Calculated properties

- amorphous InGaZnO4 of low density (5.53 g/cm³), O atom (bonded to 3 In at 2.04 to 2.19 Å), defect-free, quenched sample 3: r2SCAN with semicore states (remark: such values missed their lab check; a learned potential made the glass) nuclear quadrupole coupling constant C_Q of ¹⁷O 4.93 MHz